{"compound": "(010)-oriented BiY3Te2 surface", "space_group": "C2/m", "system": "13.0 Å film", "method": "GGA-PBEsol", "surface energy σ [J/m^2]": 0.8}
{"compound": "ScNi2Al", "space_group": "Fm-3m", "system": "(110) surface, 8.5 Å film", "method": "mBEEF", "remark": "doubtful: it includes the strain energy of another functional's geometry", "surface energy σ [J/m^2]": 1.6}
{"compound": "VWMo2Si8", "space_group": "Cmm2", "system": "(010) surface, 7.8 Å film", "method": "r²SCAN", "surface energy σ [J/m^2]": 2.4}
{"compound": "Nb8W2Mo", "space_group": "C2/m", "system": "(001) surface, 12.2 Å film", "method": "GGA-PBEsol", "surface energy σ [J/m^2]": 3.1}
{"compound": "(010)-oriented Ru2Zr3Si4 surface", "space_group": "C2/m", "system": "6.0 Å film", "method": "r²SCAN", "surface energy σ [J/m^2]": 2.1}
{"compound": "(11-20)-oriented TbNaS2 surface", "space_group": "R-3m", "system": "4.0 Å film", "method": "r²SCAN", "surface energy σ [J/m^2]": 0.8}
{"compound": "VRh2Pt", "space_group": "Ama2", "system": "(100) surface, 8.6 Å film", "method": "HISS", "remark": "doubtful: it includes the strain energy of another functional's geometry", "surface energy σ [J/m^2]": 2.3}
{"compound": "(100)-oriented mercury(II) selenide surface", "space_group": "Pmmn", "system": "6.5 Å film", "method": "HSE", "remark": "doubtful: it includes the strain energy of another functional's geometry", "surface energy σ [J/m^2]": 0.2}
{"compound": "(001)-oriented GaY2Te surface", "space_group": "Cmcm", "system": "4.1 Å film", "method": "PET-OMat-S (machine-learned potential)", "surface energy σ [J/m^2]": 0.9}
{"compound": "KLiCu2Cl4", "space_group": "I222", "system": "(001) surface, 12.0 Å film", "method": "MACE-MPA-0+D3(BJ) (machine-learned potential)", "surface energy σ [J/m^2]": 0.2}
{"compound": "SrCoSi", "space_group": "P4/nmm", "system": "(100) surface, 3.9 Å film", "method": "r²SCAN+rVV10", "surface energy σ [J/m^2]": 1.3}
{"compound": "(110)-oriented Mo3Nb2 surface", "space_group": "P4/mmm", "system": "6.7 Å film", "method": "PET-OMAD-S (machine-learned potential)", "surface energy σ [J/m^2]": 2.8}